Simulation summary

According to r2SCAN meta-GGA, Ni_Si at the Si core of the Lomer edge dislocation in cubic SiC (space group F-43m) (Burgers vector 1/2⟨110⟩, line along ⟨110⟩, glide plane (001), core structure: 5/7 ring, one defect per 12.3 Å of line) (remark: this method missed its lab check in Si; the crystal between the cell's cores is strongly sheared) has a binding energy to the dislocation (positive if they attract, Fermi level 0.34 eV above the valence band) of 1.43 eV and a binding energy to the dislocation (positive if they attract, Fermi level 1.66 eV above the valence band) of 0.84 eV. According to RPBE//rev-vdW-DF2, Si2Cl6* → 2 SiCl3* on Si-terminated NbSi2(10-12) with 3.9 nm⁻² of preadsorbed Si (1.53 nm² cell) (remark: the surface itself rearranges; the search may have missed a lower arrangement of the layer; DFT didn't follow the whole path) has a reverse activation barrier from the separately adsorbed products of 2.51 eV. At the PBE0-D3(BJ)/SMD//B3LYP-D4 with 12 explicit outer waters level, [V(H2O)6]³⁺ + C2H4NO2⁻ ⇌ [V(C2H5NO2)(OH)(H2O)4]²⁺ + H2O in water (ligand, in any protonation state: glycinate) (remark: the same calculation in ωB97M-V/SMD missed its lab check; the method's mean absolute error on like measurements is 3.3 log units) shows a log10 of the binding constant at 25 °C of 9.2. At the HSE06 hybrid DFT level, Mn on Ti's site in tetragonal SrTiO3 (space group I4/mcm) (charge 0, spin 3/2, about C1 symmetry, nucleus: O with 1 Ti at 1.91 Å, 1 Mn at 1.96 Å and 3 Sr at 2.68 to 2.77 Å, 1.96 Å from the atom with the most spin) (remark: some of the distortion may be the host's own; its structure isn't quite that of the measured centre) shows an isotropic ¹⁷O hyperfine coupling a of 0.76 MHz, an axial ¹⁷O hyperfine coupling b (A∥ = a + 2b) of 1.81 MHz, a quadrupole coupling eQVzz/h of ¹⁷O of -3.60 MHz, a field-gradient asymmetry η of 0.01, a net spin on the atom (in its Voronoi cell) of 0.005 electrons and a net s spin on the atom (in its PAW sphere) of -0.001 electrons. According to harmonic transition-state theory on rev-vdW-DF2, the reaction Ru(CH2CHCH2)2(cod)* → Ru(CH2CHCH2)(cod)* + CH2CHCH2* on Ru(0001) precovered with 10.1 H per nm² (1.59 nm² cell, cod: 1,5-cyclooctadiene) (remark: this method missed its lab check on clean surfaces' barriers; the search may have missed a lower arrangement of the layer; may be too fast, as any rise to the separated fragments isn't counted) has a log10 of the forward rate constant in s⁻¹ (200 °C) of 7.0, a log10 of the forward rate constant in s⁻¹ (300 °C) of 8.1 and a log10 of the forward rate constant in s⁻¹ (400 °C) of 8.8. According to DD-r2SCAN, Ti_Al in AlN (net spin 0 μB at charge +1 and 1 μB at charge 0) (remark: such values missed their lab check) has a vertical emission energy if radiative (electron capture at charge +1) of 1.81 eV, a vertical photoionization energy (electron release from charge 0) of 3.64 eV, a vertical emission energy if radiative (hole capture at charge 0) of 3.01 eV and a vertical photoionization energy (hole release from charge +1) of 4.84 eV. According to RPBE on rescaled r2SCAN geometries, the Mn_Al–C_Ni pair with C off-center in cubic NiAl (space group Pm-3m) (CsCl type structure, 108-site supercell, 3.78 Å apart, on lattice sites 4.75 Å apart, sharing 1 host neighbour, C beside 1 Ni and 4 Al) (remark: not checked against measurements; the lone C has another site of nearly the same energy; may include binding to the vacancy beside C) has a binding energy (positive if they attract) of -0.001 eV. At the r2SCAN+rVV10 level, the reaction Si-O + NH3 → Si-NH2 + H-O of one molecule with one Si-O bond in CaMgSi2O6 with an amorphous structure (at one 1.65 Å bond picked for a low product, with the attacked Si bonded to 4 O, and the leaving O to 1 Si and 2 Mg at angles of 113° and 125° to the bond) (remark: this method missed its lab check on reaction energies; a learned potential made the glass; other bonds change too; the search is unsure in glasses with a metal) shows a reaction energy (from the free gas and the empty glass, negative if favourable) of -0.10 eV. According to r2SCAN meta-GGA, a Ga atom (bonded to 4 O; 3.28 Å from the defect) at interstitial H (charge +1; as a hydroxyl; nearest metals Ga at 2.2 Å, Ga at 2.5 Å, In at 2.6 Å, Ga at 2.8 Å and Ga at 3.0 Å) in a-In-Ga-O (cation ratio In:Ga = 1:5) (remark: such values missed their lab check; a learned potential made the glass) has a quadrupole coupling C_Q of ⁷¹Ga of -19.3 MHz and a field-gradient asymmetry η of 0.62. At the optB88-vdW//rev-vdW-DF2 level, SiH4* → SiH3* + H* on the Si-terminated CoSi2(111) surface with 6.3 CH2CHCH2/nm² preadsorbed (1.12 nm² cell) (remark: not checked against measurements; the surface itself rearranges; the layer rearranges into a higher form than its reference, and a lower one may exist; the search may have missed a lower arrangement of the layer) shows a reaction energy (each species adsorbed separately) of 0.41 eV. At the DD-PBE0 on HSE06 geometries level, the Y_Hf-H_i complex in baddeleyite-type HfO2 (charge -1, spin 1/2, about C1 symmetry, nucleus: Y with 7 O at 2.15 to 2.35 Å and 1 H at 2.73 Å, part of the defect, 4.23 Å from the atom with the most spin) (remark: hardly checked against measurements for such a metal; this charge is never the stable one; the isotropic part lacks core polarization) shows an isotropic ⁸⁹Y hyperfine coupling a of 0.00 MHz and an axial ⁸⁹Y hyperfine coupling b (A∥ = a + 2b) of -0.03 MHz. At the HSE06 hybrid DFT level, the Ge_Al-Mg_Al complex in α-Al2O3 (charge -1, spin 1/2, about C3 symmetry, nucleus: Mg with 6 O at 1.95 to 2.11 Å, part of the defect, 2.72 Å from the atom with the most spin) (remark: this charge is never the stable one; the isotropic part lacks core polarization) shows an isotropic ²⁵Mg hyperfine coupling a of 0.39 MHz and an axial ²⁵Mg hyperfine coupling b (A∥ = a + 2b) of -0.11 MHz. According to r2SCAN ΔSCF on r2SCAN+rVV10 geometries, a Si atom (bonded to H and 3 Cl, and to O of the surface) of intact adsorbed SiHCl3 on hydroxylated anatase TiO2(001), with 4.7 terminal OH per nm² (coverage 0.78 per nm²) (remark: not checked against measurements; the real surface's full reconstruction is left out) has a core-level Si 2p3/2 binding-energy shift (relative to Si bonded to H and 3 Cl in gaseous SiHCl3) of -1.45 eV, an initial-state part of the Si 2p3/2 shift (relative to Si bonded to H and 3 Cl in gaseous SiHCl3) of -0.07 eV and a final-state (screening) part of the Si 2p3/2 shift (relative to Si bonded to H and 3 Cl in gaseous SiHCl3) of -1.38 eV. According to HSE06 hybrid DFT, Ir on As's site in alpha-As2Te3 (space group C2/m) (on the 4i site with 6 Te neighbours at a mean 2.87 Å, with the pure elements as reservoirs) (remark: a lower state may be missing; a hybrid suits this metal reservoir poorly; not checked against measurements) has a formation energy with Fermi level in mid gap of -1.32 eV, a most stable charge with Fermi level in mid gap of 0.00 e and a formation energy with Fermi level at valence band top (charge 0) of -1.32 eV. According to HSE06-D3(BJ)//r2SCAN+rVV10, the reaction Zn(C2H5)2(g) + H* → ZnC2H5* + C2H6(g) (exchange with a surface group; the molecule's C atom bonds to the surface group's H atom, and the rest of the molecule stays on the surface) at a surface P atom on (2 × 2) reconstruction of H-covered In0.5Ga0.5P(001) (one H on each dimer, 1.28 nm² cell) (remark: its k-points omit Γ, so the gap may be too wide; one random arrangement of the alloy) has a lowest unoccupied level of the slab (after the step, with any gaseous product gone, relative to vacuum) of -2.92 eV. At the PBEsol ΔSCF on r2SCAN+rVV10 geometries level, a surface O atom (bonded to Si, and to V of the adsorbate; accepting an H bond from O; 0.6 Å below the adsorbate-free surface's top heavy atom; one of 2 alike) beside the adsorbed product of the step O-H* + O-VO(OiPr)2* → (O)2VO(OiPr)* + iPrOH (earlier: VO(OiPr)3 binds at O-H and loses OiPr as iPrOH) on amorphous SiO2 with 4.1 OH per nm² (coverage 0.69 per nm²) (remark: its lab check passed, but had no case like this; one small patch, and a learned potential made the glass; the surface is metastable, as it has a lower form; the product may have lower forms) shows a core-level O 1s binding energy (from the vacuum level of the adsorbate-free surface, calibrated to one measured line) of 537.67 eV and a core-level O 1s binding-energy shift (relative to the substrate's own line) of -0.49 eV.